First-principles data

According to r2SCAN on r2SCAN+rVV10 geometries, the reaction Si-O + HCl → Si-Cl + H-O of one molecule with one Si-O bond in amorphous Si₃₆F₈O₆₈ representing fluorosilicate glass (SiOF) with 7 at.% F (at one 1.62 Å bond picked for a low product, with the attacked Si bonded to 1 F and 3 O, and the leaving O to 2 Si at an angle of 135° to the bond) (remark: not checked against measurements; the glass is a bond-switching model) has an energy of the pre-reaction complex relative to the gas-phase molecule and the bare glass of -0.16 eV.
According to rev-vdW-DF2 on r2SCAN+rVV10 geometries, the reaction B-N + H2 → B-H + H-N of one molecule with one B-N bond in amorphous SiBCN containing 8 atomic percent hydrogen (modeled as Si₂₈B₂₄N₅₄C₈H₁₀) (reaction at one typical bond 1.49 Å long, with 2 N and 1 C around the attacked boron and 1 B and 2 Si around the outgoing nitrogen, whose remaining bonds lie 104° and 129° from the reacting bond) (remark: not checked against measurements; the glass is a bond-switching model; this glass's gap and easiest reactions may be those of defects) has an energy of the pre-reaction complex relative to the gas-phase molecule and the bare glass of -0.19 eV.
At the r2SCAN on r2SCAN+rVV10 geometries level, the reaction Si-H + H2O → Si-OH + H2 of one molecule with one Si-H bond in a-SiN:H with 20 at.% H (Si₄₄N₆₂H₂₆ model) (at one 1.49 Å Si–H bond selected for a low transition-state energy, attacked Si coordinated by 1 H and 3 N, leaving H by 1 Si) (remark: not checked against measurements; the glass is a bond-switching model) shows an energy of the pre-reaction complex relative to the gas-phase molecule and the bare glass of 0.35 eV.
At the rev-vdW-DF2 on r2SCAN+rVV10 geometries level, the reaction Si-OH + H2O → Si-OH + H2O of one molecule with one Si-OH bond in a-SiO₂ with OH:Si = 1:6 (Si₃₆O₇₅H₆ cell) (scission of one typical 1.62 Å bond, first shell of attacked Si: 4 O, of departing O: 1 H + 1 Si, O-centered angle involving this bond 118°) (remark: not checked against measurements; the glass is a bond-switching model) shows an energy of the pre-reaction complex relative to the gas-phase molecule and the bare glass of -0.45 eV.
At the r2SCAN+rVV10 level, the reaction Si-CH3 + H2 → Si-H + CH4 of one molecule with one Si-CH3 bond in hydrogenated amorphous silicon carbonitride (SiCN:H) with 39% H (modelled as Si36N22C28H54) (at one 1.88 Å bond picked as typical, with the attacked Si bonded to 4 C, and the leaving C to 3 H and 1 Si at angles of 107°, 113° and 115° to the bond) (remark: not checked against measurements; the glass is a bond-switching model) shows an energy of the pre-reaction complex relative to the gas-phase molecule and the bare glass of -0.11 eV.
At the r2SCAN+rVV10 level, the reaction Si-CH3 + H2 → Si-H + CH4 of one molecule with one Si-CH3 bond in porous OSG (SiCOH) network of composition Si₂₇C₁₈O₄₅H₅₄ with three Si atoms for every two methyl groups (scission of one 1.84 Å bond chosen for its low-lying transition state, with 3 O and 1 C around the attacked silicon and 3 H and 1 Si around the leaving carbon, whose other bonds lie 109°, 111° and 112° from it) (remark: not checked against measurements; the glass is a bond-switching model) shows an energy of the pre-reaction complex relative to the gas-phase molecule and the bare glass of -0.07 eV.
According to r2SCAN+rVV10, the reaction P-O + HCl → P-Cl + H-O of one molecule with one P-O bond in phosphosilicate glass with one P to eight Si (modelled as Si32P4O74) (at one 1.56 Å bond picked as typical, with the attacked P bonded to 4 O, and the leaving O to 1 P and 1 Si at an angle of 144° to the bond) (remark: not checked against measurements; the glass is a bond-switching model) has an energy of the pre-reaction complex relative to the gas-phase molecule and the bare glass of -0.48 eV.
At the r2SCAN on r2SCAN+rVV10 geometries level, the reaction Si-O + HF → Si-F + H-O of one molecule with one Si-O bond in amorphous MgSiO3 (at one 1.62 Å bond picked as typical, with the attacked Si bonded to 4 O, and the leaving O to 1 Si and 2 Mg at angles of 98° and 130° to the bond) (remark: not checked against measurements; a learned potential made the glass; other bonds change too; the search is unsure in glasses with a metal) shows an energy of the pre-reaction complex relative to the gas-phase molecule and the bare glass of -1.03 eV.
According to r2SCAN+rVV10, the reaction Ti-O + NH3 → Ti-NH2 + H-O of one molecule with one Ti-O bond in amorphous-phase TiO₂ (a single 1.79 Å bond, picked for its low product energy, between the attacked Ti (bound to 5 O) and the leaving O (bound to 2 Ti, bond angle 138°)) (remark: not checked against measurements; a learned potential made the glass; other bonds change too; the search is unsure in glasses with a metal) has an energy of the pre-reaction complex relative to the gas-phase molecule and the bare glass of -0.76 eV.
At the rev-vdW-DF2 on r2SCAN+rVV10 geometries level, the reaction Ga-O + H2O → Ga-OH + H-O of one molecule with one Ga-O bond in amorphous-phase Ga₂O₃ (breaking one 1.89 Å bond, chosen for its low saddle-point energy, between an attacked Ga with 5 O ligands and a leaving O linking 3 Ga at 103° and 118° to the bond) (remark: not checked against measurements; a learned potential made the glass; other bonds change too; the search is unsure in glasses with a metal) shows an energy of the pre-reaction complex relative to the gas-phase molecule and the bare glass of -0.41 eV.
At the rev-vdW-DF2 on r2SCAN+rVV10 geometries level, the reaction Si-Si + H2 → Si-H + H-Si of one molecule with one Si-Si bond in hydrogenated a-Si containing 10 atomic percent hydrogen (represented by H₁₂Si₁₀₈) (one typical site, d(Si–Si) = 2.44 Å, attacked Si bound to 4 Si, leaving Si to 4 Si, ∠(attacked–leaving–neighbor) = 99°, 107°, 132°) (remark: not checked against measurements; a learned potential made the glass; some cells of the glass have a lower form) shows an energy of the pre-reaction complex relative to the gas-phase molecule and the bare glass of 0.25 eV.
According to rev-vdW-DF2 on r2SCAN+rVV10 geometries, the reaction Si-Si + HF → Si-F + H-Si of one molecule with one Si-Si bond in Si₅₂N₅₆H₁₆ supercell representing Si-rich amorphous SiN:H with 13 at% H (at a 2.34 Å bond chosen as representative, where the Si under attack is bound to 3 N and 1 Si and the departing Si to 3 N and 1 Si, the latter's back bonds at 94°, 101° and 129° to the bond) (remark: not checked against measurements; the glass is a bond-switching model) has an energy of the pre-reaction complex relative to the gas-phase molecule and the bare glass of -0.26 eV.
According to PBE0-D3(BJ) on r2SCAN+rVV10 geometries, the reaction Si-H + HF → Si-F + H2 of one molecule with one Si-H bond in hydrogenated amorphous silicon carbide (SiC:H) with 42% H (modelled as Si40C44H60) (at one 1.49 Å bond picked for a low transition state, with the attacked Si bonded to H at 1.49, C at 1.86, C at 1.90 and C at 1.92 Å, and the leaving H to 1 Si) (remark: not checked against measurements; the glass is a bond-switching model) has an energy of the pre-reaction complex relative to the gas-phase molecule and the bare glass of -0.33 eV.
At the r2SCAN+rVV10 level, the reaction Si-C + H2 → Si-H + H-C of one molecule with one Si-C bond in amorphous SiOCN containing 11 atomic percent hydrogen (modeled as Si₄₀O₄₀N₁₈C₁₀H₁₄) (at one 1.98 Å bond picked for a low transition state, with the attacked Si bonded to 2 O, 1 N and 1 C, and the leaving C to 2 H and 2 Si at angles of 97°, 109° and 140° to the bond) (remark: not checked against measurements; the glass is a bond-switching model) shows an energy of the pre-reaction complex relative to the gas-phase molecule and the bare glass of -0.12 eV.
At the r2SCAN+rVV10 level, the reaction Si-O + HF → Si-F + H-O of one molecule with one Si-O bond in organosilicate glass (SiCOH) with 25% of its bridges as Si-CH₂-Si (Si₃₂C₁₆O₄₈H₃₂ model) (for one representative 1.63 Å Si–O bond, attacked Si coordinated by 4 O, leaving O by 2 Si, Si–O–Si angle 144°) (remark: not checked against measurements; the glass is a bond-switching model) shows an energy of the pre-reaction complex relative to the gas-phase molecule and the bare glass of -0.51 eV.
At the r2SCAN on r2SCAN+rVV10 geometries level, the reaction Si-O + HF → Si-F + H-O of one molecule with one Si-O bond in amorphous-phase SiO₂ (for one representative 1.63 Å Si–O bond, attacked Si coordinated by 4 O, leaving O by 2 Si, Si–O–Si angle 128°) (remark: not checked against measurements; a learned potential made the glass) shows an energy of the pre-reaction complex relative to the gas-phase molecule and the bare glass of -0.32 eV.
According to rev-vdW-DF2 on r2SCAN+rVV10 geometries, the reaction P-O + H2O → P-OH + H-O of one molecule with one P-O bond in borophosphosilicate glass (BPSG) with 3 B and 2 P atoms per 14 Si atoms (Si₂₈B₆P₄O₇₅ cell) (one reaction site chosen for a low transition state: 1.57 Å bond, attacked P 4-fold coordinated by O, leaving O linked to 1 P and 1 Si at 128° from the bond) (remark: not checked against measurements; the glass is a bond-switching model) has an energy of the pre-reaction complex relative to the gas-phase molecule and the bare glass of -0.40 eV.
At the r2SCAN on r2SCAN+rVV10 geometries level, the reaction Si-H + NH3 → Si-NH2 + H2 of one molecule with one Si-H bond in a-SiCN:H with 21 at.% H (modeled as Si₄₆N₃₂C₂₆H₂₈) (for cleavage of one typical Si–H bond of length 1.48 Å, Si center bound to 1 H, 1 N and 2 C, departing H bound to 1 Si) (remark: not checked against measurements; the glass is a bond-switching model; this glass's gap and easiest reactions may be those of defects) shows an energy of the pre-reaction complex relative to the gas-phase molecule and the bare glass of -0.15 eV.
At the PBE0-D3(BJ) on r2SCAN+rVV10 geometries level, the reaction Si-O + H2O → Si-OH + H-O of one molecule with one Si-O bond in amorphous Si2N2O (at one 1.67 Å bond picked for a low product, with the attacked Si bonded to 2 O and 2 N, and the leaving O to 2 Si at an angle of 89° to the bond) (remark: not checked against measurements; a learned potential made the glass) shows an energy of the pre-reaction complex relative to the gas-phase molecule and the bare glass of 0.04 eV.
According to r2SCAN+rVV10, the reaction Si-O + H2O → Si-OH + H-O of one molecule with one Si-O bond in amorphous-phase Si₄O₅N₂ (for one representative 1.62 Å Si–O bond, attacked Si coordinated by 4 O, leaving O by 2 Si, Si–O–Si angle 128°) (remark: not checked against measurements; a learned potential made the glass) has an energy of the pre-reaction complex relative to the gas-phase molecule and the bare glass of -0.51 eV.
At the r2SCAN on r2SCAN+rVV10 geometries level, the reaction Zr-O + H2O → Zr-OH + H-O of one molecule with one Zr-O bond in amorphous-phase ZrO₂ (single typical site: bond length 2.05 Å, Zr under attack with 6 O neighbors, departing O with 3 Zr neighbors and angles to the bond of 99° and 125°) (remark: not checked against measurements; a learned potential made the glass; other bonds change too; the search is unsure in glasses with a metal) shows an energy of the pre-reaction complex relative to the gas-phase molecule and the bare glass of 1.17 eV.
At the PBE0-D3(BJ) on r2SCAN+rVV10 geometries level, the reaction Al-N + NH3 → Al-NH2 + H-N of one molecule with one Al-N bond in amorphous-phase AlN (one typical site: 1.9 Å bond, attacked Al with 4 N neighbors, leaving N with 4 Al neighbors, angles to the bond 112°, 116° and 121°) (remark: not checked against measurements; a learned potential made the glass; other bonds change too; the search is unsure in glasses with a metal) shows an energy of the pre-reaction complex relative to the gas-phase molecule and the bare glass of 3.70 eV.
At the PBE0-D3(BJ) on r2SCAN+rVV10 geometries level, the reaction Si-O + HF → Si-F + H-O of one molecule with one Si-O bond in amorphous silicon oxycarbide with 9% C and no H (modelled as Si42C10O64) (at one 1.68 Å bond picked for a low product, with the attacked Si bonded to 3 O and 1 C, and the leaving O to 2 Si at an angle of 125° to the bond) (remark: not checked against measurements; the glass is a bond-switching model) shows an energy of the pre-reaction complex relative to the gas-phase molecule and the bare glass of -0.37 eV.
At the rev-vdW-DF2 on r2SCAN+rVV10 geometries level, the reaction Si-O + H2O → Si-OH + H-O of one molecule with one Si-O bond in borosilicate glass (Si₃₀B₈O₇₂ model, Si:B = 15:4) (for one representative 1.63 Å Si–O bond, attacked Si coordinated by 4 O, leaving O by 2 Si, Si–O–Si angle 140°) (remark: not checked against measurements; the glass is a bond-switching model) shows an energy of the pre-reaction complex relative to the gas-phase molecule and the bare glass of -0.41 eV.